ScYAl2O6 (R3) by GGA-PBE -> volume 10.9 Å³/atom
InGaAl₂Sb₄ (No. 6) by PET-MAD-S 1.6 (machine-learned potential) -> volume 30.7 Å³/atom
SrCaSn₂O₆ (No. 44) by r2SCAN meta-GGA -> volume 13.0 Å³/atom
AuSn8Sb (C222), +1.5% biaxial strain in the (001) plane by GGA-PBEsol -> volume 27.7 Å³/atom
MgZn (R-3m) by GGA-PBE -> volume 18.8 Å³/atom
SnSi4Ge11 (Pm) by GGA-PBEsol -> volume 22.8 Å³/atom
rock-salt InSe (No. 225) by GGA-PBE -> volume 26.0 Å³/atom
Ga₃Al₄P₂As₅ (No. 8), biaxial ε∥ = -2%, (010) plane by PET-OMat-S (machine-learned potential) -> volume 22.2 Å³/atom
CdHfSb2 (R3m), at 1 GPa by GGA-PBE -> volume 34.4 Å³/atom
VNbO₄ (No. 65), biaxial ε∥ = +1.2%, (001) plane by MACE-MPA-0 (machine-learned potential) -> volume 11.8 Å³/atom
Sc3GaO6 (R3), at 10 GPa by CHGNet 0.3.0 (machine-learned potential) -> volume 11.5 Å³/atom
GeSnO4 (Cmmm), +1.5% uniaxial strain along [010] by GGA-PBEsol -> volume 10.9 Å³/atom
LiAg₂ (No. 164) by r2SCAN meta-GGA -> volume 16.5 Å³/atom
ordered Ta₀.₇₅Nb₀.₂₅S₂ (No. 25), biaxial ε∥ = -0.5%, (010) plane by PBE+D3(BJ) -> volume 18.2 Å³/atom
ordered Hf₀.₅Zr₀.₅O₂ (No. 115), 3 GPa by GGA-PBEsol -> volume 10.8 Å³/atom
ordered AlTe₀.₅Se₀.₅ (No. 160) by PBE+D3(BJ) -> volume 27.5 Å³/atom